Crystal, Symmetry, System, Method, Average DOS within approximately ±0.4 eV of the Fermi level [states/eV per atom]
Mo6PtAl, #115, "neutral O in an interstitial position, supercell size: 32 atoms", vdW-DF-C09, 0.662